Calculated properties

Recoil-free γ-ray resonance absorption by iridium-193 in BaIr2Ge2 (Fddd, no. 70) was studied in r2SCAN, where its Ir isomer shift δ (vs. Ir metal) equals -0.30 mm/s. MgIrSn (Pnma, no. 62) was studied in r2SCAN, where its imaginary dielectric function ε_2 (interband only) at 0.5 eV equals 30, its imaginary dielectric function ε_2 (interband only) at 0.75 eV equals 26, its imaginary dielectric function ε_2 (interband only) at 1 eV equals 18, its imaginary dielectric function ε_2 (interband only) at 1.25 eV equals 14, its imaginary dielectric function ε_2 (interband only) at 1.5 eV equals 17 and its imaginary dielectric function ε_2 (interband only) at 2 eV equals 14. C8H4BrN2OTl (P21/c, no. 14) was studied in r²SCAN+rVV10, where its 2p orbital population per O atom (occupied states) equals 4.5, its occupied O 2p band centre relative to the VBM equals -3.49 eV, its 2p orbital population per N atom (occupied states) equals 3.2, its occupied N 2p band centre relative to the VBM equals -4.16 eV, its 1s orbital population per H atom (occupied states) equals 0.7 and its occupied H 1s band centre relative to the VBM equals -6.19 eV. Within r2SCAN, LaAu3Ga2 (C2/m, no. 12) is found to have a 5d orbital population per La atom (occupied states) of 2.1, an occupied La 5d band center relative to the Fermi level of -2.59 eV, a 4f orbital population per La atom (occupied states) of 0.2, an occupied La 4f band center relative to the Fermi level of -2.09 eV, a 5d orbital population per Au atom (occupied states) of 9.6 and an occupied Au 5d band center relative to the Fermi level of -4.78 eV. K2LaYTe4 (P2/m, no. 10) was studied in r²SCAN+rVV10, where its splitting of the top two valence bands equals 0.00 eV. Sn4TeSe2S (P2/m, no. 10) was studied in r²SCAN+rVV10, where its elastic constant C46 equals 23.3 GPa. Cu2AgZn (Cmcm, no. 63) was studied in r2SCAN, where its 3d orbital population per Cu atom (occupied states) equals 9.8, its occupied Cu 3d band center relative to the Fermi level equals -2.96 eV, its 4d orbital population per Ag atom (occupied states) equals 9.8, its occupied Ag 4d band center relative to the Fermi level equals -5.47 eV, its 3d orbital population per Zn atom (occupied states) equals 10 and its occupied Zn 3d band center relative to the Fermi level equals -7.71 eV. Within r2SCAN, recoil-free γ-ray resonance absorption by ruthenium-99 in La7Ru2Ge2 (Imm2, no. 44) is found to have an average Mössbauer isomer shift (IS) referenced to ruthenium metal of 0.23 mm/s. Fe3Ni3Rh2 (Pmmm, no. 47) was studied in r2SCAN, where its Fe 3d partial density of states at the Fermi level per eV per Fe atom equals 0.63, its Ni 3d partial density of states at the Fermi level per eV per Ni atom equals 0.53 and its Rh 4d partial density of states at the Fermi level per eV per Rh atom equals 0.47. Within r2SCAN, Ba2MgAgAu (P4/nmm, no. 129) is found to have a worst-axis ρ_0λ of 91.3 ×10⁻¹⁶ Ω m². Within r2SCAN, PaNS (P4/nmm, no. 129) is found to have a bulk modulus B_0 of 157 GPa. Within r²SCAN+rVV10, C7H12Cl6N6O6 (C2) is found to have an elastic constant C46 of 4.9 GPa. La4Pd5Au2 (P2/m, no. 10) was studied in r2SCAN, where its 5d orbital population per Au atom (occupied states) equals 9.6 and its occupied Au 5d band center relative to the Fermi level equals -4.95 eV. wöhlerite (Na2Ca4ZrNbSi4O17F) was studied in HSE06, where its calculated E_gap equals 5.72 eV. CaMgPt2Al2 (P-3m1, no. 164) was studied in r2SCAN, where its atomic volume equals 18.9 Å3/atom. Within r²SCAN+rVV10, Na2AgSnCl8 (P-1, no. 2) is found to have an effective mass of electrons at an angle of 20° to [1−10] of 11 m₀ and an effective mass of electrons at an angle of 17° to the normal of the ab plane of 17 m₀. Within r2SCAN, CuPt2Se4 (P2/m, no. 10) is found to have a minimum copper–selenium bond distance d_min of 2.41 Å and a minimum platinum–selenium bond distance d_min of 2.45 Å. BaIr4In2Sn4 (I-42m, no. 121) was studied in r2SCAN, where its bulk modulus B_0 equals 122 GPa. The 119Sn Mössbauer spectrum of Cs3GaSn4 (Pmmn) was studied in r2SCAN, where its ⟨δ⟩ relative to CaSnO3 or SnO2 equals 2.35 mm/s. RhB (Pnma, no. 62) was studied in r2SCAN, where its DOS at E_F equals 0.098 per eV per atom. Within r2SCAN, Cm5PS4 (R-3m, no. 166) is found to have an atomic volume of 22.7 Å3/atom. Within r2SCAN, MnAm6Ge2S14 (P3, no. 143) is found to have a Fermi-level DOS including spin-orbit effects of 0.84 per eV per atom. LaCu4P3 (P4/mmm, no. 123) was studied in r2SCAN, where its calculated E_gap equals 0.00 eV. Within r2SCAN, ordered MnAs0.5P0.5 (Pmma, no. 51) is found to have an average Bader charge of Mn of 0.91 e, an average Bader charge of As of -0.83 e and an average Bader charge of P of -0.99 e. GaSCl (Pmn21, no. 31) was studied in r²SCAN+rVV10, where its average Bader charge of Ga equals 1.41 e, its average Bader charge of S equals -0.85 e and its average Bader charge of Cl equals -0.56 e. Within r2SCAN, Gd2CCl (R-3m, no. 166) is found to have a shear modulus μ of 47.8 GPa, a Young's modulus of 118 GPa, a ν of 0.23, a crystal density of 7.41 g/cm³, a bulk modulus −V(∂P/∂V) of 72.1 GPa and an A^U of 0.43. Sc4O5 (I4/m) was studied in r2SCAN, where its lightness (L*) equals 78, its a* equals -4, its b* equals 61 and its CIELAB chroma C* equals 61. Within r²SCAN+rVV10, Tl5AmS4 (C2/m, no. 12) is found to have an atomic volume of 28.6 Å3/atom. Within r2SCAN, Pt2AuIn (P4/mmm, no. 123) is found to have a formation energy of -0.38 eV per atom. Mn3Cr3Ti2O16 (P1, no. 1) was studied in r²SCAN+U shifted to the HSE06 gap, where its n (λ = 589 nm, E at 22° to c) equals 2.53, its n (λ = 589 nm, E at 52° to b) equals 2.74 and its index of refraction at 25° to the a-axis for a wavelength of 589 nm equals 3.01. Within r2SCAN, Li4Au2CdAl (P-4m2, no. 115) is found to have an imaginary dielectric function ε_2 (interband only) at 0.5 eV of 84, an imaginary dielectric function ε_2 (interband only) at 0.75 eV of 66, an imaginary dielectric function ε_2 (interband only) at 1 eV of 33, an imaginary dielectric function ε_2 (interband only) at 1.25 eV of 17, an imaginary dielectric function ε_2 (interband only) at 1.5 eV of 11 and an imaginary dielectric function ε_2 (interband only) at 2 eV of 4.2. Within r²SCAN+rVV10, CeAu2Cl6 (C2/c, no. 15) is found to have a minimum gold–chlorine bond distance d_min of 2.30 Å and a minimum cerium–chlorine bond distance d_min of 2.52 Å.